When trigonal CaGeMoO<sub>6</sub> (space group #149) is calculated with PET-MAD-S 1.6 (machine-learned potential), the volume is 12 Å³ per atom.
When PbZnSSe (space group P3m1) is calculated with GGA-PBEsol, the direction-averaged hole mass m<sub>h</sub> (harmonic mean) is 0.468 m_0, the elastic stiffness constant C<sub>11</sub> is 68.34 GPa, the elastic stiffness constant C<sub>12</sub> is 28.83 GPa, the elastic stiffness constant C<sub>13</sub> is 20.51 GPa and the elastic stiffness constant C<sub>33</sub> is 57.50 GPa.